Calculated properties

| Crystal | Space group | System | Functional | Remark | Result |
|---|---|---|---|---|---|
| ScN | Fm-3m, #225 | tensile axis ∥ [100], all other σij = 0 | DFT (r2SCAN) | past the first instability in r2SCAN | lowest phonon frequency (over a small supercell's wavevectors without the translations, negative if imaginary, at 5% tensile strain) -1.95 THz; lowest phonon frequency (over a small supercell's wavevectors without the translations, negative if imaginary, at 10% tensile strain) -6.33 THz; lowest phonon frequency (over a small supercell's wavevectors without the translations, negative if imaginary, at 15% tensile strain) -8.38 THz |
| InSb | F-43m, #216 | under (111)[1-10] shear, all other stress components relaxed | DFT (r2SCAN) | - | lowest phonon frequency (over a small supercell's wavevectors without the translations, negative if imaginary, at 24.5% shear strain) 0.95 THz |
| W5Si3 | I4/mcm, #140 | W5Si3-type crystal, [001] tensile test, cell otherwise free to relax | DFT (r2SCAN) | - | lowest phonon frequency (over a small supercell's wavevectors without the translations, negative if imaginary, at 5% tensile strain) 1.47 THz |
| CdTe | F-43m, #216 | under uniaxial strain perpendicular to (100), in-plane lattice parameters fixed | DFT (r2SCAN) | - | lowest phonon frequency (over a small supercell's wavevectors without the translations, negative if imaginary, at 24% tensile strain) 0.88 THz |
| IrO2 | P42/mnm, #136 | rutile type, tensile loading in the [110] direction, transverse and shear stresses relaxed | DFT (r2SCAN) | - | lowest phonon frequency (over a small supercell's wavevectors without the translations, negative if imaginary, at 10% tensile strain) 2.56 THz; lowest phonon frequency (over a small supercell's wavevectors without the translations, negative if imaginary, at 12.5% tensile strain) 2.15 THz |
| Mo2C | Pbcn, #60 | ζ-Fe2N type, a < c < b, tensile σ along [010] only, all other stress components zero | DFT (r2SCAN) | past the first instability in r2SCAN | lowest phonon frequency (over a small supercell's wavevectors without the translations, negative if imaginary, at 12.5% tensile strain) -1.02 THz; lowest phonon frequency (over a small supercell's wavevectors without the translations, negative if imaginary, at 15% tensile strain) -1.45 THz |
| InAs | F-43m, #216 | tensile axis ∥ [221], all other σij = 0 | DFT (r2SCAN) | - | lowest phonon frequency (over a small supercell's wavevectors without the translations, negative if imaginary, at 17.5% tensile strain) 0.83 THz |
| WSi2 | I4/mmm, #139 | C11b-type structure, tensile axis [111], uniaxial stress state | DFT (r2SCAN) | - | lowest phonon frequency (over a small supercell's wavevectors without the translations, negative if imaginary, at 10% tensile strain) 1.61 THz |
| CdSe | P63mc | wurtzite structure, in tension along [2-1-10], other stresses relaxed | DFT (r2SCAN) | - | lowest phonon frequency (over a small supercell's wavevectors without the translations, negative if imaginary, at 20% tensile strain) 0.71 THz |
| CoAl | Pm-3m | under a constant hydrostatic pressure of 4 GPa, in tension along [100], other stresses relaxed, stress and strain counted from the hydrostatic state | DFT (r2SCAN) | run without spin, though a magnetic state lies lower at the highest stress | lowest phonon frequency (over a small supercell's wavevectors without the translations, negative if imaginary, at 22.5% tensile strain) 1.73 THz |
| Al3Sc | Pm-3m, #221 | L1₂ structure, superimposed hydrostatic pressure of 4 GPa, [100] tension, other stresses relaxed, stress and strain relative to the pressurized cell | DFT (r2SCAN) | past the first instability in r2SCAN | lowest phonon frequency (over a small supercell's wavevectors without the translations, negative if imaginary, at 15% tensile strain) -1.17 THz; lowest phonon frequency (over a small supercell's wavevectors without the translations, negative if imaginary, at 25% tensile strain) -5.11 THz |
| Ag | Fm-3m, #225 | tensile axis ∥ [100], all other σij = 0 | DFT (r2SCAN) | past the first instability in r2SCAN | lowest phonon frequency (over a small supercell's wavevectors without the translations, negative if imaginary, at 12.5% tensile strain) 0.95 THz; lowest phonon frequency (over a small supercell's wavevectors without the translations, negative if imaginary, at 20% tensile strain) -0.78 THz; lowest phonon frequency (over a small supercell's wavevectors without the translations, negative if imaginary, at 30% tensile strain) -1.69 THz |
| MgAl2O4 | Fd-3m, #227 | spinel structure, shear on (111) along [11-2], other stresses relaxed | DFT (r2SCAN) | past the first instability in r2SCAN | lowest phonon frequency (over a small supercell's wavevectors without the translations, negative if imaginary, at 35% shear strain) -3.04 THz; lowest phonon frequency (over a small supercell's wavevectors without the translations, negative if imaginary, at 38.5% shear strain) -5.25 THz; lowest phonon frequency (over a small supercell's wavevectors without the translations, negative if imaginary, at 42% shear strain) -6.75 THz; lowest phonon frequency (over a small supercell's wavevectors without the translations, negative if imaginary, at 49% shear strain) -8.64 THz |
| NbSi2 | P6222, #180 | C40 phase, pure shear stress on the (0001) plane in the [-12-10] direction | DFT (r2SCAN) | - | lowest phonon frequency (of the zone-centre optical modes, negative if imaginary, at 21% shear strain) 2.51 THz |
| BaF2 | Fm-3m | fluorite-type structure, in tension along [111], other stresses relaxed | DFT (r2SCAN) | - | lowest phonon frequency (over a small supercell's wavevectors without the translations, negative if imaginary, at 12.5% tensile strain) 0.98 THz |
| ZrC | Fm-3m, #225 | under (111)[11-2] shear, all other stress components relaxed | DFT (r2SCAN) | past the first instability in r2SCAN | lowest phonon frequency (over a small supercell's wavevectors without the translations, negative if imaginary, at 17.5% shear strain) -1.66 THz; lowest phonon frequency (over a small supercell's wavevectors without the translations, negative if imaginary, at 21% shear strain) -4.10 THz; lowest phonon frequency (over a small supercell's wavevectors without the translations, negative if imaginary, at 24.5% shear strain) -6.00 THz; lowest phonon frequency (over a small supercell's wavevectors without the translations, negative if imaginary, at 38.5% shear strain) -11.40 THz |